According to GGA-PBE, BaLaLiO6Te (space group F-43m, No. 216) has an atomic volume of 13.1 Å^3/atom.

At the mBJ level, O6SnSr2Ti (space group P4/mmm, No. 123) shows a theoretical energy band gap of 2.88 eV.

According to LDA, TaSi (space group P63/mmc) has an atomic volume of 20.1 Å^3/atom.

According to rVV10, MoTe4Ti (space group P-6m2, No. 187) ((0001)-plane biaxial strain: +2.4%, cell clamped out of plane) has an average distance from each atom to its closest neighbor of 2.819 Å, a d_min(Te–first shell) of 2.811 Å and a largest Te–ligand distance in the first coordination shell of 2.827 Å.